P substituting for S (next to 1 Mg and 3 Zn) in MgZn2S3 (space group Pmn21) (1 in 12) was studied in r²SCAN+rVV10, where its net spin magnetization integrated over the cell equals 1 Bohr magnetons and its maximum local spin moment equals 0.368 Bohr magnetons.

Within optB88-vdW, the point defect Hg_Al in AlLiO6Si2 (space group C222) (1 in 4) is found to have a net spin magnetization integrated over the cell of 1 Bohr magnetons and a maximum local spin moment of 0.214 Bohr magnetons.

Within r²SCAN, the point defect V_O^0 in lanthanum iron aluminum oxide La2FeAlO6 (space group R-3) (40-atom cell) (remark: not the ground state) is found to have a net spin magnetization integrated over the cell of 18 Bohr magnetons and a maximum local spin moment of 3.881 Bohr magnetons.

A neutral F interstitial in CaIn2SnO6 (space group R3) (30-atom cell) was studied in DFT-LDA, where its net spin magnetization integrated over the cell equals 1 Bohr magnetons and its maximum local spin moment equals 0.130 Bohr magnetons.

Within r²SCAN, Ga substituting for Ge in SrZrGe2O7 (space group C2) (1 in 6) is found to have a net spin magnetization integrated over the cell of 1 Bohr magnetons and a maximum local spin moment of 0.704 Bohr magnetons.

W substituting for Nb in La3NbO7 (space group C2221) (1 in 4) was studied in GAM, where its net spin magnetization integrated over the cell equals 1 Bohr magnetons and its maximum local spin moment equals 0.621 Bohr magnetons.

Within r²SCAN, the point defect Zr_V in AgF4NaO4V2 (space group P2/c) (1 in 8) is found to have a net spin magnetization integrated over the cell of 1 Bohr magnetons and a maximum local spin moment of 0.263 Bohr magnetons.

Within DFT-LDA, the point defect V_Ti^0 (site 2 of 2) in HfO8SiTi2 (space group Imm2) (48-atom cell) (remark: doubtful: the moment doesn't fit the electron count, so bands are partly filled on this k-mesh) is found to have a net spin magnetization integrated over the cell of 3.221 Bohr magnetons and a maximum local spin moment of 0.472 Bohr magnetons.

The point defect Ru_Y in monoclinic yttrium orthoniobate (1 in 4) was studied in WC, where its net spin magnetization integrated over the cell equals 5 Bohr magnetons and its maximum local spin moment equals 3.166 Bohr magnetons.

Co substituting for Zn in ZnTe (space group F-43m) (1 in 27) was studied in GGA-PBEsol, where its net spin magnetization integrated over the cell equals 3 Bohr magnetons and its maximum local spin moment equals 2.014 Bohr magnetons.

Mg substituting for In (site 2 of 2) in ScIn2N3 (space group Cc) (1 in 12) was studied in r²SCAN (remark: doubtful), where its net spin magnetization integrated over the cell equals 0.250 Bohr magnetons and its maximum local spin moment equals 0.076 Bohr magnetons.

Within r²SCAN, the point defect Mn_V in tetragonal scheelite bismuth orthovanadate (space group I4_1/a) (1 in 4) is found to have a net spin magnetization integrated over the cell of 2 Bohr magnetons and a maximum local spin moment of 1.567 Bohr magnetons.

The point defect V_O^0 (3-fold site) in titanium copper oxide TiCu3O4 (space group P2/m) (32-atom cell) was studied in r²SCAN, where its net spin magnetization integrated over the cell equals 2.008 Bohr magnetons and its maximum local spin moment equals 0.634 Bohr magnetons.

The point defect Ta_Hf in C6HfSi2Ti3 (space group P3m1) (1 in 4) was studied in r²SCAN, where its net spin magnetization integrated over the cell equals 1 Bohr magnetons and its maximum local spin moment equals 0.054 Bohr magnetons.

A neutral Cu interstitial in ScAgP2O7 (space group C2) (33-atom cell) was studied in r²SCAN (remark: doubtful), where its net spin magnetization integrated over the cell equals 0.333 Bohr magnetons and its maximum local spin moment equals 0.058 Bohr magnetons.

The point defect Bi_Hg in ordered Mg0.75Hg0.25Se (space group Pmn2_1) (1 in 4) was studied in MGGAC, where its net spin magnetization integrated over the cell equals 0.992 Bohr magnetons and its maximum local spin moment equals 0.415 Bohr magnetons.

Within GGA-PBEsol, the point defect P_S in Mg2OS (space group Pmmn) (1 in 8) is found to have a net spin magnetization integrated over the cell of 1 Bohr magnetons and a maximum local spin moment of 0.375 Bohr magnetons.

The point defect N_O in ClLuO4Sb2 (space group P4/mmm) (1 in 16) was studied in GGA-PBEsol (remark: doubtful), where its net spin magnetization integrated over the cell equals 0.254 Bohr magnetons and its maximum local spin moment equals 0.051 Bohr magnetons.

The point defect P_O (site 2 of 3) in Ge2MnO7Sr2 melilite (1 in 28) was studied in r²SCAN, where its net spin magnetization integrated over the cell equals 19 Bohr magnetons and its maximum local spin moment equals 4.170 Bohr magnetons.

Mo substituting for Ag in AgInTe2 (space group I-42d) (10% Mo) was studied in HSE (remark: doubtful: the run may have ended in a false, metastable or unconverged electronic or spin state), where its net spin magnetization integrated over the cell equals 1 Bohr magnetons and its maximum local spin moment equals 0.029 Bohr magnetons.

Mo substituting for Cu in chalcopyrite CuAlS2 (space group I-42d) (1 in 8) was studied in GGA-PBEsol, where its net spin magnetization integrated over the cell equals 5 Bohr magnetons and its maximum local spin moment equals 2.697 Bohr magnetons.

Within r²SCAN, Ge substituting for Bi (site 3 of 4) in BiBr (space group P-1) (1 in 16) is found to have a net spin magnetization integrated over the cell of 1 Bohr magnetons and a maximum local spin moment of 0.314 Bohr magnetons.

The point defect Bi_S in HINa2S (space group P-1) (1 in 6) was studied in DFT-LDA (remark: doubtful), where its net spin magnetization integrated over the cell equals 0.111 Bohr magnetons and its maximum local spin moment equals 0.056 Bohr magnetons.

Within rVV10, the point defect Fe_Mo (site 1 of 3) in Mo3S6Te2W (space group Pm) (1 in 6) is found to have a net spin magnetization integrated over the cell of 2 Bohr magnetons and a maximum local spin moment of 1.840 Bohr magnetons.

Within r²SCAN, the point defect Zn_Al in strontium aluminum niobium oxide SrAlNbO5 (space group C2/c) (1 in 4) is found to have a net spin magnetization integrated over the cell of 1 Bohr magnetons and a maximum local spin moment of 0.244 Bohr magnetons.

The point defect S_P in potassium sodium indium phosphide K2NaInP2 (space group C2/c) (1 in 8) was studied in GGA-PBEsol (remark: doubtful), where its net spin magnetization integrated over the cell equals 0.222 Bohr magnetons and its maximum local spin moment equals 0.031 Bohr magnetons.

Within r²SCAN+rVV10, the point defect Au_Ni in radium iridium nickel oxide Ra2IrNiO6 (space group Fm-3m) (1 in 4) (remark: doubtful: the moment doesn't fit the electron count, so bands are partly filled on this k-mesh) is found to have a net spin magnetization integrated over the cell of 18.28 Bohr magnetons and a maximum local spin moment of 1.749 Bohr magnetons.

The point defect P_O in layered lithium chromite (1 in 14) was studied in GGA-PBEsol (remark: not the ground state), where its net spin magnetization integrated over the cell equals 20 Bohr magnetons and its maximum local spin moment equals 2.349 Bohr magnetons.

Within HSE, the point defect Cr_Cd in rock-salt cadmium(II) sulfide (space group Fm-3m) (1 in 27) is found to have a net spin magnetization integrated over the cell of 4 Bohr magnetons and a maximum local spin moment of 3.177 Bohr magnetons.

The point defect V_N^0 (site 4 of 7) in indium gallium aluminum nitride InGa2Al4N7 (space group R3m) (42-atom cell) was studied in mBEEF, where its net spin magnetization integrated over the cell equals 1 Bohr magnetons and its maximum local spin moment equals 0.118 Bohr magnetons.

Within r²SCAN+D3(BJ), the point defect Cu_i^0 in mercury dibromide (space group P-3m1) (27-atom cell) (remark: doubtful: the moment doesn't fit the electron count, so bands are partly filled on this k-mesh) is found to have a net spin magnetization integrated over the cell of 0.750 Bohr magnetons and a maximum local spin moment of 0.227 Bohr magnetons.

Within r²SCAN+rVV10, the point defect Ge_As in AsCoO4 (space group Imma) (1 in 4) is found to have a net spin magnetization integrated over the cell of 1 Bohr magnetons and a maximum local spin moment of 0.176 Bohr magnetons.